Calculated properties

PBEsol on rescaled r2SCAN geometries gives the Co-Ti complex formed by replacing two Cu atoms with one Co and one Ti in cubic Cu (Fm-3m, #225) (108-site supercell, pair separation 4.39 Å, lattice-site separation 4.37 Å, 2 common host neighbors) (remark: the same calculation in r2SCAN missed its lab check on indium's pairs in Cu and Ag) a pair binding energy (positive when binding is favorable) of 0.057 eV.

PBEsol on rescaled r2SCAN geometries gives the Cl-S complex formed by replacing two Mo atoms with one Cl and one S in cubic Mo (Im-3m, #229) (108 sites, pair separation 3.09 Å, site-to-site distance 3.15 Å, zero shared host neighbours) (remark: the same calculation in r2SCAN missed its lab check on indium's pairs in Cu and Ag) a pair binding energy (positive when binding is favorable) of 0.525 eV.

RPBE on rescaled r2SCAN geometries gives the Mn-N pair (Mn on Ru's site and interstitial N) in Ru (P63/mmc) (96-site supercell, 3.35 Å apart, sharing 3 host neighbours, N beside 6 Ru) (remark: not checked against measurements; the functionals find different magnetic states) a pair binding energy (positive when binding is favorable) of 0.096 eV.

HSE06+rVV10 on r2SCAN+rVV10 geometries gives one zirconium atom on an unsupported 1H-WS2 monolayer with two neighbouring columns of sulfur removed (remark: the same calculation in r2SCAN+rVV10 missed its lab check; a lower state that displaces an atom of the sheet isn't counted) a binding energy at the most stable site, relative to the free atom (positive = bound) of 6.90 eV and a relative energy of the deepest site (zero: adatom on pristine sheet) of -4.55 eV.